At the AMSET (on r2SCAN's bands) level, In2Si2O7 [P21/c] (wavelength: 248, thickness: 2000, diameter: 80, bias: 5, gap: HSE06, bands: semilocal) shows a mobility of electrons in the photodiode of 52.9 cm²/(V s) and a mobility of holes in the photodiode of 0.6 cm²/(V s).
At the AMSET (on HSE06's bands) level, TlBiS2 [R-3m] (wavelength: 850, thickness: 1500, diameter: 20, bias: 2, gap: HSE06, bands: hse06) shows a mobility of electrons in the photodiode of 278.9 cm²/(V s) and a mobility of holes in the photodiode of 234.8 cm²/(V s).
At the AMSET (on r2SCAN's bands) level, MgIn2O4 [R3m] shows a mobility of electrons in the photodiode of 195.2 cm²/(V s) and a mobility of holes in the photodiode of 2.4 cm²/(V s).
According to AMSET (on HSE06's bands), MgAs4 [P21/c] (wavelength: 850, thickness: 600, diameter: 5, bias: 1.2, gap: HSE06, bands: hse06) has a mobility of electrons in the photodiode of 214.7 cm²/(V s) and a mobility of holes in the photodiode of 203.9 cm²/(V s).
At the AMSET (on HSE06's bands) level, In5As3P2 [Imm2] shows a mobility of electrons in the photodiode of 5567.1 cm²/(V s) and a mobility of holes in the photodiode of 207.7 cm²/(V s).
At the AMSET (on r2SCAN's bands) level, CaP4 [P21/c] (wavelength: 630, thickness: 600, diameter: 10, bias: 0.5, gap: HSE06, bands: semilocal) shows a mobility of electrons in the photodiode of 28.1 cm²/(V s) and a mobility of holes in the photodiode of 44.1 cm²/(V s).
According to AMSET (on r2SCAN's bands), SrNdGaGeO6 [P-1] (wavelength: 248, thickness: 2000, diameter: 50, bias: 3, gap: HSE06, bands: semilocal) has a mobility of electrons in the photodiode of 114.3 cm²/(V s) and a mobility of holes in the photodiode of 9.9 cm²/(V s).
At the AMSET (on r2SCAN's bands) level, BaZn4Se5 [P-4m2] (wavelength: 355, thickness: 2000, diameter: 80, bias: 5, gap: HSE06, bands: semilocal) shows a mobility of electrons in the photodiode of 28.5 cm²/(V s) and a mobility of holes in the photodiode of 14.4 cm²/(V s).
According to AMSET (on r2SCAN's bands), In3AsP2 [Imm2] (wavelength: 670, thickness: 2000, diameter: 20, bias: 3, gap: HSE06, bands: semilocal, shift: 0.55) (remark: with an input set by hand) has a mobility of electrons in the photodiode of 4984.4 cm²/(V s) and a mobility of holes in the photodiode of 168.3 cm²/(V s).
According to AMSET (on HSE06's bands), CaGa2Si2As2 [P-3m1] has a mobility of electrons in the photodiode of 251.6 cm²/(V s) and a mobility of holes in the photodiode of 653.7 cm²/(V s).
At the AMSET (on r2SCAN's bands) level, SnGeSeS [P21/m] (wavelength: 670, thickness: 2500, diameter: 30, bias: 5, gap: HSE06, bands: semilocal, shift: 0.36) (remark: with an input set by hand) shows a mobility of electrons in the photodiode of 145.5 cm²/(V s) and a mobility of holes in the photodiode of 95.1 cm²/(V s).
At the AMSET (on r2SCAN's bands) level, ZrW2O8 [P-3m1] (wavelength: 193, thickness: 1200, diameter: 40, bias: 3, gap: HSE06, bands: semilocal) shows a mobility of electrons in the photodiode of 34.5 cm²/(V s) and a mobility of holes in the photodiode of 3.8 cm²/(V s).
According to AMSET (on r2SCAN's bands), CaHfS3 [Pnma] (wavelength: 355, thickness: 2000, diameter: 80, bias: 5, gap: HSE06, bands: semilocal) has a mobility of electrons in the photodiode of 29.0 cm²/(V s) and a mobility of holes in the photodiode of 35.7 cm²/(V s).
According to AMSET (on r2SCAN's bands), GeSiS4 [I-4] (wavelength: 248, thickness: 2000, diameter: 50, bias: 3, gap: HSE06, bands: semilocal) has a mobility of electrons in the photodiode of 22.6 cm²/(V s) and a mobility of holes in the photodiode of 12.4 cm²/(V s).
According to AMSET (on HSE06's bands), CsZnInAs2 [C2/m] has a mobility of electrons in the photodiode of 57.8 cm²/(V s) and a mobility of holes in the photodiode of 26.3 cm²/(V s).
At the AMSET (on r2SCAN's bands) level, scheelite CaWO4 shows a mobility of electrons in the photodiode of 3.1 cm²/(V s) and a mobility of holes in the photodiode of 3.4 cm²/(V s).
According to AMSET (on r2SCAN's bands), SnO [P212121] (wavelength: 580, thickness: 500, diameter: 5, bias: 0, gap: HSE06, bands: semilocal) has a mobility of electrons in the photodiode of 145.1 cm²/(V s) and a mobility of holes in the photodiode of 100.9 cm²/(V s).
According to AMSET (on r2SCAN's bands), GaCl2F [Immm] (wavelength: 193, thickness: 2000, diameter: 80, bias: 5, gap: HSE06, bands: semilocal) has a mobility of electrons in the photodiode of 11.7 cm²/(V s) and a mobility of holes in the photodiode of 1.5 cm²/(V s).
According to AMSET (on r2SCAN's bands), In3Ga3As2P4 [I-42d] (wavelength: 670, thickness: 2000, diameter: 20, bias: 3, gap: HSE06, bands: semilocal) has a mobility of electrons in the photodiode of 3269.5 cm²/(V s) and a mobility of holes in the photodiode of 226.4 cm²/(V s).
According to AMSET (on HSE06's bands), Cd4Ge3SiAs8 [P-4] (wavelength: 850, thickness: 800, diameter: 10, bias: 2.8, gap: HSE06, bands: hse06) has a mobility of electrons in the photodiode of 5326.8 cm²/(V s) and a mobility of holes in the photodiode of 594.6 cm²/(V s).
According to AMSET (on r2SCAN's bands), CuBe2InSe4 [I-42m] (wavelength: 429, thickness: 400, diameter: 20, bias: 0.8, gap: HSE06, bands: semilocal) has a mobility of electrons in the photodiode of 388.2 cm²/(V s) and a mobility of holes in the photodiode of 51.1 cm²/(V s).
According to AMSET (on r2SCAN's bands), BaSn2O5 [Pbam] (wavelength: 266, thickness: 1000, diameter: 30, bias: 2, gap: HSE06, bands: semilocal) has a mobility of electrons in the photodiode of 130.3 cm²/(V s) and a mobility of holes in the photodiode of 7.5 cm²/(V s).
According to AMSET (on r2SCAN's bands), chalcopyrite LiInTe2 (wavelength: 470, thickness: 400, diameter: 20, bias: 0.8, gap: HSE06, bands: semilocal) has a mobility of electrons in the photodiode of 124.4 cm²/(V s) and a mobility of holes in the photodiode of 27.5 cm²/(V s).
According to AMSET (on r2SCAN's bands), rock-salt BaO (wavelength: 248, thickness: 2000, diameter: 80, bias: 5, gap: HSE06, bands: semilocal, permittivity: 34) (remark: with an input set by hand) has a mobility of electrons in the photodiode of 28.9 cm²/(V s) and a mobility of holes in the photodiode of 8.3 cm²/(V s).
At the AMSET (on r2SCAN's bands) level, SrGe2O5 [Pbam] (wavelength: 266, thickness: 1000, diameter: 30, bias: 2, gap: HSE06, bands: semilocal) shows a mobility of electrons in the photodiode of 213.6 cm²/(V s) and a mobility of holes in the photodiode of 6.9 cm²/(V s).
At the AMSET (on r2SCAN's bands) level, CaMgSnO4 [P21/c] (wavelength: 193, thickness: 2000, diameter: 80, bias: 5, gap: HSE06, bands: semilocal) shows a mobility of electrons in the photodiode of 110.1 cm²/(V s) and a mobility of holes in the photodiode of 2.3 cm²/(V s).
At the AMSET (on HSE06's bands) level, Te4Se [P3121] (wavelength: 940, thickness: 600, diameter: 5, bias: 1.2, gap: HSE06, bands: hse06) shows a mobility of electrons in the photodiode of 1046.2 cm²/(V s) and a mobility of holes in the photodiode of 362.2 cm²/(V s).
At the AMSET (on r2SCAN's bands) level, ordered Ba0.75Sr0.25O [I4/mmm] (wavelength: 248, thickness: 2000, diameter: 80, bias: 5, gap: HSE06, bands: semilocal) shows a mobility of electrons in the photodiode of 21.8 cm²/(V s) and a mobility of holes in the photodiode of 5.8 cm²/(V s).
According to AMSET (on HSE06's bands), Rh2Sn3S3 [R-3] (wavelength: 980, thickness: 1500, diameter: 20, bias: 2, gap: HSE06, bands: hse06) has a mobility of electrons in the photodiode of 36.5 cm²/(V s) and a mobility of holes in the photodiode of 357.2 cm²/(V s).
At the AMSET (on r2SCAN's bands) level, SiAs12O20 [I-4] (wavelength: 248, thickness: 2000, diameter: 50, bias: 3, gap: HSE06, bands: semilocal) shows a mobility of electrons in the photodiode of 4.0 cm²/(V s) and a mobility of holes in the photodiode of 2.7 cm²/(V s).
According to AMSET (on r2SCAN's bands), ZnGeSe3 [C2221] (wavelength: 470, thickness: 500, diameter: 20, bias: 1.2, gap: HSE06, bands: semilocal) has a mobility of electrons in the photodiode of 65.3 cm²/(V s) and a mobility of holes in the photodiode of 30.9 cm²/(V s).
According to AMSET (on r2SCAN's bands), CdGaAsS [R3m] (wavelength: 530, thickness: 600, diameter: 10, bias: 0.5, gap: G0W0, bands: semilocal) has a mobility of electrons in the photodiode of 1694.0 cm²/(V s) and a mobility of holes in the photodiode of 212.3 cm²/(V s).